Computed values

## NbS3SeW [No. 8]
PET-MAD-S 1.6 (machine-learned potential) results
remark: doubtful: it includes the strain energy of another functional's geometry
energy of mixing ΔE_mix (reference states: NbWS4 and NbWSe4, both in space group Pm): -9.463 meV per atom